compound	theory	result
hexagonal perovskite Ba<sub>5</sub>Ta<sub>4</sub>O<sub>15</sub>(0001) with a C15 MgCu<sub>2</sub>(111) overlayer	r2SCAN+rVV10	shortest interatomic distance across the interface 2.01 Å; interface dipole 1.77 eV
Co(10-10)/monolayer ZrNCl junction	r2SCAN+rVV10	unrelaxed work of separation W<sub>sep</sub> 0.439 J m⁻²; out-of-plane spacing between the 2D layer and the electrode 2.692 Å; work function Φ of the contact 4.842 eV; E<sub>vac</sub>(with sheet) − E<sub>vac</sub>(without sheet) -0.142 eV